Calculated properties

gaseous Co(EtCp)F⁻ (triplet, anion of: (ethylcyclopentadienyl)fluorocobalt) was studied in ωB97X-D3(BJ), where its Hirshfeld charge on the Co atom equals 0.02 e, its Hirshfeld charge on the ethylcyclopentadienyl ligand equals -0.57 e, its Hirshfeld charge on the F atom equals -0.45 e, its Hirshfeld spin population on the Co atom equals 1.86, its Hirshfeld spin population on the ethylcyclopentadienyl ligand equals 0.07 and its Hirshfeld spin population on the F atom equals 0.07.
Within GGA-PBEsol, the band of the B-O stretch of O bonded to B and Si (one mode per cell) at the reacting site after the step O-H* + BCl3 → O-BCl2* + HCl on (101)-oriented alpha-cristobalite SiO<sub>2</sub> with 4.9 Q3 Si-OH surface sites per nm² (slab model with a cell area of 1.6 nm²) (remark: such values missed their lab check in r2SCAN+rVV10; the product may have lower forms) is found to have a harmonic wavenumber of 1359 cm-1.
Within optB88-vdW//rev-vdW-DF2, the surface reaction CHCHCHCHCCH_ads → CHCCHCHCCH_ads + H_ads on single-crystal W(110) (remark: the same calculation in rev-vdW-DF2 missed its lab check) is found to have an activation barrier from the adsorbed reactant of 0.50 eV.
Within DD-r2SCAN, the Co<sub>Hf</sub> defect in HfSiO<sub>4</sub> (hafnium(IV) silicate) (space group No. 141) (net spin moment: 3 μB for charge -2, 2 μB for charge -3) (remark: a real capture probably passes through an excited state; such barriers missed their lab check, and real ones can be far lower) is found to have a classical capture barrier from the configuration-coordinate curves (electron capture at charge -2) of 0.11 eV and a Marcus capture barrier (electron capture at charge -2) of 0.11 eV.
A freestanding NW (wire axis ∥ [111], D = 0.62 nm) of ZrN (zirconium(III) nitride) (space group No. 225) (wire stoichiometry Zr<sub>10</sub>N<sub>10</sub>, 20 atoms in the 1D unit cell, temperature 300 K, axial current flow) was studied in RPBE on rescaled r2SCAN geometries (remark: not checked against measurements), where its ballistic conductance (Fermi level shifted by -0.2 eV) equals 0.622 G₀ and its ballistic conductance (Fermi level shifted by -0.1 eV) equals 0.437 G₀.
Within GGA-PBEsol, the layered Ruddlesden-Popper perovskite Ba<sub>5</sub>Zr<sub>4</sub>O<sub>13</sub> (zero-stress geometry, space group C2/c, axes from the ideal Ruddlesden-Popper cell, a ≤ b, one domain, T = 0 K, clamped lattice) (remark: its symmetry isn't settled) is found to have a mean static permittivity of 47.2, a static permittivity along a of 54.1, a static permittivity along b of 54.1 and a static permittivity along c of 33.4.
An F atom (bonded to W; one of 6 alike) of intact adsorbed WF6 on amorphous Si<sub>2</sub>N<sub>2</sub>O surface bearing 1.7 NH<sub>2</sub>, 3.4 OH and 3.4 NH nm⁻² (at a coverage of 0.85/nm²) was studied in r2SCAN on r2SCAN+rVV10 geometries (remark: one small patch, and a learned potential made the glass; the surface is metastable, as it has a lower form; a bond of the surface opens), where its Bader charge of F (ground state) equals -0.59 e and its range of the initial-state F 1s shifts over the like atoms (highest less lowest) equals 0.65 eV.
Within r²SCAN, Si-site Mg at a perfect (undissociated) screw dislocation in SiC (carborundum) (space group No. 216) (Burgers vector 1/2⟨110⟩, line along ⟨110⟩, core structure: glide set, reconstructed with a double period, one defect per 12.3 Å of line) (remark: this method missed its lab check in Si) is found to have a binding energy to the dislocation (positive if they attract, Fermi level 0.28 eV above the valence band) of 2.22 eV and a binding energy to the dislocation (positive if they attract, Fermi level 1.72 eV above the valence band) of 1.27 eV.
An O atom (bonded to H and C, and to Hf of the surface) of intact adsorbed tBuOH on a-HfO<sub>2</sub> (6.7 OH/nm²) (at a coverage of 0.84/nm²) was studied in r2SCAN ΔSCF on r2SCAN+rVV10 geometries (remark: its lab check passed, but had no case like this; one small patch, and a learned potential made the glass), where its core-level O 1s binding energy (from the vacuum level of the adsorbate-free surface, calibrated to one measured line) equals 537.97 eV, its core-level O 1s binding-energy shift (relative to the substrate's own line) equals 3.63 eV, its initial-state part of the O 1s shift (relative to the substrate's own line) equals 2.24 eV and its final-state (screening) part of the O 1s shift (relative to the substrate's own line) equals 1.39 eV.
Within HSE, Os on Al's site in wurtzite AlN (space group P63mc) (charge -2, spin 3/2, about C3v symmetry, nucleus: Al with 4 N at 1.82 to 1.93 Å, 2.84 Å from the atom with the most spin, mean of 3 alike) is found to have a quadrupole coupling eQVzz/h of ²⁷Al of -6.29 MHz, a field-gradient asymmetry η of 0.70, a net spin on the atom (in its Voronoi cell) of 0.029 electrons, a net s spin on the atom (in its PAW sphere) of 0.001 electrons, a net p spin on the atom (in its PAW sphere) of 0.003 electrons and a net d spin on the atom (in its PAW sphere) of 0.005 electrons.
A freestanding 0.68 nm thick membrane with (11-20) surface orientation, made of Ru (elemental ruthenium) (space group No. 194) (thickness: 5 atomic layers, adsorbate: F (ordered, top side only), coverage: 5 atoms/nm²) was studied in r²SCAN (remark: magnetic here, unlike the bulk, perhaps spuriously; functionals differ widely on its moments), where its largest atomic magnetic moment equals 1.04 μB, its lowest atomic magnetic moment (negative if opposed to the largest) equals -0.94 μB and its net sum of the atomic magnetic moments (per 11-atom cell) equals 0.23 μB.
An O atom (neighbours In at 2.07 Å (which has 4 O), In at 2.13 Å (5 O), In at 2.13 Å (5 O); 2.58 Å from the defect) at an O vacancy with one H 3.2 Å away (charge 0; as H on metal; the missing O was bonded to 3 In and 1 Ga; the metals nearest to the vacant site are In at 1.9 Å, Zn at 2.1 Å, In at 2.3 Å, Ga at 3.0 Å and Ga at 3.5 Å) in low-density a-InGaZnO<sub>4</sub> (ρ = 5.53 g/cm³) was studied in LAK on r2SCAN geometries (remark: a learned potential made the glass; this form is never the stable one in HSE06), where its net s spin on the atom (in its PAW sphere) equals 0.010 electrons and its net p spin on the atom (in its PAW sphere) equals 0.056 electrons.
An O atom (bonded to 2 In and 2 Zn; 2.58 Å from the defect) at an O vacancy with one H 4.8 Å away (charge -1; as H on metal; the missing O was bonded to 1 In and 2 Zn; the metals nearest to the vacant site are In at 1.4 Å, Zn at 2.0 Å, Zn at 2.5 Å, Zn at 3.1 Å and Zn at 3.3 Å) in amorphous mixed oxide of indium, gallium and zinc in the atomic proportions 1:1:2 was studied in HSE06 on r2SCAN geometries (remark: such values missed their lab check; a learned potential made the glass; metals trap two of the electrons, and in HSE06 such forms are almost never as stable as charge +1), where its quadrupole coupling C_Q of ¹⁷O equals 2.19 MHz.
Within rev-vdW-DF2, an ordered monolayer of the aminosilane C8H21NSi (O-H* + R-SiMe2(NMe2) → O-SiMe2R* + HNMe2, R = butyl) on Si(111), with one OH on each top Si atom (2.23 molecules per nm², 2 per cell) (remark: this kind of calculation missed its lab check; such changes were mostly too negative) is found to have a change in work function on coating (the step in the vacuum level, with no band bending) of -0.15 eV.
A Zn atom (bonded to 4 O; 3.61 Å from the defect) at an O vacancy (charge +2; the missing O was bonded to 3 In and 1 Ga; nearest metals In at 2.2 Å, In at 2.3 Å, Ga at 2.4 Å, In at 2.5 Å and In at 3.3 Å) in amorphous mixed oxide of indium, gallium and zinc in the atomic proportions 2:1:1 was studied in r²SCAN (remark: not checked against measurements; a learned potential made the glass; without the cell's charged background, about 0.2 eV higher per unit of positive charge; with the core hole its sign may differ), where its initial-state Zn 1s binding-energy shift (relative to its element's mean in the defect-free film) equals -0.17 eV and its initial-state Zn 1s binding-energy shift (relative to the same atom without the defect) equals 0.26 eV.
the gas-phase dissociative ionization e⁻ + SbMe2(NEtMe) → SbMe2⁺ + NEtMe + 2 e⁻ was studied in B2GP-PLYP-D3(BJ)//ωB97X-D3(BJ) (remark: not checked against measurements), where its thermochemical threshold energy at 0 K equals 9.70 eV.
An In atom (bonded to 6 O; 2.64 Å from the defect) at interstitial H (charge -1; as a hydroxyl; nearest metals In at 2.5 Å, In at 2.5 Å, Ga at 2.5 Å, Ga at 2.6 Å and In at 2.6 Å) in amorphous In-Ga oxide (In:Ga = 1:2) was studied in r²SCAN (remark: such values missed their lab check, which had only other elements; a learned potential made the glass; metals trap two of the electrons, and in HSE06 such forms are almost never as stable as charge +1), where its quadrupole coupling C_Q of ¹¹⁵In equals 115 MHz and its field-gradient asymmetry η equals 0.40.
Within PBEsol on HSE06 geometries, the Li<sub>Zn</sub>-S<sub>O</sub> associate in ZnO (zinc monoxide) (charge 0, spin 1/2, about Cs symmetry, nucleus: Li with 3 O at 1.87 to 1.88 Å and 1 S at 2.43 Å, part of the defect, 2.43 Å from the atom with the most spin) (remark: this charge is never the stable one) is found to have an isotropic ⁷Li hyperfine coupling a of -1.75 MHz, an axial ⁷Li hyperfine coupling b (A∥ = a + 2b) of 0.88 MHz, a quadrupole coupling eQVzz/h of ⁷Li of -0.30 MHz and a net spin on the atom (in its Voronoi cell) of 0.015 electrons.
Within r2SCAN ΔSCF on r2SCAN+rVV10 geometries, a surface Rh atom (bonded to H and 9 Rh, and to Si of the adsorbate; 0.1 Å above the adsorbate-free surface's top heavy atom; one of 2 alike) beside intact adsorbed SiH2 on clean Rh(111) (at a coverage of 1.01/nm²) (remark: its lab check passed, but had no case like this; partly dissociated, with a bond stretched by over 18%; at best metastable, as a reacted form is lower) is found to have a core-level Rh 3d5/2 binding energy (from the Fermi level, calibrated to one measured line) of 307.28 eV, a core-level Rh 3d5/2 binding-energy shift (relative to the substrate's own line) of 0.06 eV, an initial-state part of the Rh 3d5/2 shift (relative to the substrate's own line) of -0.23 eV and a final-state (screening) part of the Rh 3d5/2 shift (relative to the substrate's own line) of 0.29 eV.
Within r²SCAN, a Ga atom (bonded to 4 O; 2.90 Å from the defect) at an O vacancy holding two H (charge +2; as one H on metal and a hydroxyl; the missing O was bonded to 3 In and 1 Zn; nearest metals In at 2.1 Å, In at 2.1 Å, Zn at 2.5 Å, In at 2.6 Å and Zn at 3.2 Å) in amorphous mixed oxide of indium, gallium and zinc in the atomic proportions 2:1:3 (remark: not checked against measurements; a learned potential made the glass; without the cell's charged background, about 0.2 eV higher per unit of positive charge; with the core hole its sign may differ) is found to have an initial-state Ga 1s binding-energy shift (relative to its element's mean in the defect-free film) of 0.24 eV and an initial-state Ga 1s binding-energy shift (relative to the same atom without the defect) of 0.04 eV.
An In atom (bonded to 5 O; 2.68 Å from the defect) at interstitial H (charge +1; as a hydroxyl; nearest metals Zn at 2.2 Å, Zn at 2.5 Å, In at 2.7 Å, In at 2.8 Å and Zn at 2.8 Å) in amorphous oxide of In and Zn in the atomic ratio 1:3 was studied in r²SCAN (remark: not checked against measurements; a learned potential made the glass; without the cell's charged background, about 0.2 eV higher per unit of positive charge; with the core hole its sign may differ), where its initial-state In 1s binding-energy shift (relative to its element's mean in the defect-free film) equals -0.32 eV and its initial-state In 1s binding-energy shift (relative to the same atom without the defect) equals 0.03 eV.
the 180° domain wall on (100) in polar orthorhombic (Pca21) ZrO2 (with the tetragonal pattern kept and the polar layers in register, strained across the polar axis by -3% along a and 0% along b) was studied in HSE06 on r2SCAN+rVV10 geometries (remark: not checked against measurements), where its wall energy equals 160.6 mJ/m² and its barrier for the whole wall to move one step (with oxygen staying in its cation tetrahedron) equals 48.2 mJ/m².
In-doped Si (Fd-3m, 3.9×10²⁰ cm⁻³, 0.781 at.% substitutional In) (periodic neutral impurities, r2SCAN lattice of the undoped host, spin-orbit coupling neglected) was studied in LAK on r2SCAN geometries (remark: the same calculation in HSE06 missed its lab check), where its optical effective mass (undoped host with as many holes in rigid bands) equals 0.360 m_e and its unscreened plasma energy (undoped host with as many holes in rigid bands) equals 1.22 eV.
Within optB88-vdW//rev-vdW-DF2, Al(CH3)2Cl adsorbed on Al-terminated γ-TiAl(110) precovered with 4.4 N(CH3)2 per nm² (1.37 nm² cell) (remark: the same calculation in rev-vdW-DF2 missed its lab check on clean surfaces; it binds differently on the clean surface) is found to have a change in adsorption energy from the clean surface (positive if weaker) of 0.63 eV.
Within B2GP-PLYP-D3(BJ)//ωB97X-D3(BJ), the reaction WF<sub>6</sub>(thf)(g) + e⁻ → WF<sub>6</sub>⁻(g) + THF(g) (thf: tetrahydrofuran) (remark: not checked against measurements) is found to have a thermochemical threshold energy at 0 K of -2.76 eV.
The band of the rock of CH3 bonded to C (mixed with the C-C stretch of CH3 bonded to C; the 3rd highest in wavenumber of 4 such; 4 modes per cell) at the reacting site after the step N-H* + Mo(NtBu)2(NMe2)2 → N-Mo(NtBu)2(NMe2)* + HNMe2 on β-Si<sub>3</sub>N<sub>4</sub>(0001) with 6.0 NH<sub>2</sub>/nm² and 6.0 NH/nm² (slab model with a cell area of 1.5 nm²) was studied in r2SCAN+rVV10 (remark: such values missed their lab check in r2SCAN+rVV10; the product may have lower forms), where its harmonic wavenumber of the band's lowest mode equals 918 cm-1 and its harmonic wavenumber of the band's highest mode equals 955 cm-1.
Within HSE, the W<sub>i</sub> defect in sapphire (aluminum(III) oxide) (charge +2, spin 1, about S6 symmetry, nucleus: W with 6 O at 2.08 Å and 2 Al at 2.31 Å, part of the defect and with the most spin) is found to have a net spin on the atom (in its Voronoi cell) of 1.445 electrons, a net s spin on the atom (in its PAW sphere) of 0.057 electrons, a net p spin on the atom (in its PAW sphere) of 0.003 electrons, a net d spin on the atom (in its PAW sphere) of 1.397 electrons and a net f spin on the atom (in its PAW sphere) of 0.001 electrons.
The [1-210] step (for a miscut toward (10-10)) on the (10-11) surface of Co (cobalt metal) (space group No. 194) (average over 8-fold coordinated Co atoms (cutoff 2.92 Å) on the unreconstructed (30-32) vicinal surface, monolayer-high steps, 12.5 Å wide terraces with closely spaced top two planes, PBEsol minimum-energy edge termination with 8-fold coordinated Co as its least coordinated atom) was studied in GGA-PBEsol, where its outward displacement from the bulk site (normal to the vicinal surface) equals -0.07 Å, its mean change in its bond lengths from the bulk equals -1.1 %, its centre of its occupied d states (relative to the Fermi level) equals -2.02 eV and its atomic magnetic moment equals 1.76 μB.
a bilayer of GaSe-type GaInSe2 (Se-In-Ga-Se from the bottom) on ZrSe2 in AbC AbbA stacking (sites lettered from the bottom, anions in capitals, strained to a common lattice) was studied in HSE06 on r2SCAN+rVV10 geometries (remark: not checked against measurements), where its valence band maximum relative to the vacuum above (at Γ) equals -5.989 eV, its share of the valence band maximum on layer 1 from the bottom equals 98 %, its share of the valence band maximum on layer 2 from the bottom equals 2 %, its conduction band minimum relative to the vacuum above (at M) equals -4.665 eV, its share of the conduction band minimum on layer 1 from the bottom equals 99 % and its share of the conduction band minimum on layer 2 from the bottom equals 1 %.
Within G0W0@ωB97X-D3(BJ)//ωB97X-D3(BJ), gaseous Rh(MeCp)(C2H4)2 (name: bis(ethylene)(methylcyclopentadienyl)rhodium) (remark: not checked against measurements) is found to have a binding energy of occupied level 7 (counted from the highest, with levels of like energy grouped) of 10.4 eV, a binding energy of occupied level 8 (counted from the highest, with levels of like energy grouped) of 10.6 eV, a binding energy of occupied level 9 (counted from the highest, with levels of like energy grouped) of 12.0 eV, a binding energy of occupied level 10 (counted from the highest, with levels of like energy grouped) of 12.6 eV, a binding energy of occupied level 11 (counted from the highest, with levels of like energy grouped) of 12.8 eV and a binding energy of occupied level 12 (counted from the highest, with levels of like energy grouped) of 12.9 eV.
Within r²SCAN, an In atom (with a share of the trapped electrons; neighbours O at 2.13, 2.13, 2.18 and 2.54 Å; nearest metal Ga at 2.62 Å; 1.84 Å from the defect) at an O vacancy holding one H (charge -1; as H on metal; the missing O was bonded to 1 In and 2 Ga; nearest metals Ga at 1.7 Å, In at 1.8 Å, Ga at 2.1 Å, Ga at 3.0 Å and Ga at 3.5 Å) in amorphous mixed oxide of indium, gallium and zinc in the atomic proportions 2:3:1 (remark: a learned potential made the glass; the structure isn't a minimum in HSE06; metals trap two of the electrons, and in HSE06 such forms are almost never as stable as charge +1; includes a lasting rearrangement of the glass) is found to have a gain of s electrons in the atom's sphere (relative to the same atom without the defect) of 0.15.
the Co interstitial embedded within the layer of free-standing monolayer InSe was studied in dielectric-dependent range-separated hybrid r2SCAN (remark: the defect holds the carrier little better than the perfect sheet does; such values missed their lab check), where its transition level above valence band (+2/+1) equals -0.11 eV, its transition level below conduction band (+2/+1) equals 3.29 eV and its transition level relative to the vacuum level (+2/+1) equals -7.06 eV.